* Zn-Sn co-doped h-BN-like GaN (16.7% Zn, 16.7% Sn of cation sites), constrained to be planar, zero stress, one Ga<sub>32</sub>Zn<sub>8</sub>Sn<sub>8</sub>N<sub>48</sub> special quasirandom structure (SQS): r²SCAN+rVV10 effective coordination number of Ga 3.5, mean bond length of Ga 1.946 Å, effective coordination number of Zn 3.3, mean bond length of Zn 2.001 Å, effective coordination number of Sn 4.4, mean bond length of Sn 2.086 Å
* layered hexagonal (held flat) GaN with Gd on 33.3% of the cation sites, clamped to the wurtzite phase's (0001) plane at -3% biaxial strain, one quasi-random Ga32Gd16N48 cell: r²SCAN+rVV10 effective coordination number of Ga 3.3, mean bond length of Ga 1.890 Å, effective coordination number of Gd 4.2, mean bond length of Gd 2.287 Å, effective coordination number of N 2.8, mean bond length of N 1.935 Å
* layered hexagonal (held flat) GaN with Mg on 16.7% of the cation sites and Hf on 16.7% of the cation sites, clamped to the wurtzite phase's (0001) plane at -2% biaxial strain, one quasi-random Ga32Mg8Hf8N48 cell: r²SCAN+rVV10 effective coordination number of Ga 3.1, mean bond length of Ga 1.833 Å, effective coordination number of Mg 3.4, mean bond length of Mg 1.951 Å, effective coordination number of Hf 4.0, mean bond length of Hf 2.011 Å
* Li-P codoped zincblende GaN with 8.33% and 8.33% of the cations replaced, respectively, zero stress, one Ga<sub>40</sub>Li<sub>4</sub>P<sub>4</sub>N<sub>48</sub> special quasirandom structure (SQS): r²SCAN+rVV10 effective coordination number of Ga 3.8, mean bond length of Ga 1.933 Å, effective coordination number of P 3.7, mean bond length of P 1.675 Å, effective coordination number of Li 3.8, mean bond length of Li 1.990 Å
* Be-Hf codoped zincblende GaN with 4.17% and 4.17% of the cations replaced, respectively, zero stress, one Ga<sub>44</sub>Be<sub>2</sub>Hf<sub>2</sub>N<sub>48</sub> special quasirandom structure (SQS): r²SCAN+rVV10 effective coordination number of Ga 4.0, mean bond length of Ga 1.945 Å, effective coordination number of Hf 4.0, mean bond length of Hf 2.031 Å, effective coordination number of Be 4.0, mean bond length of Be 1.824 Å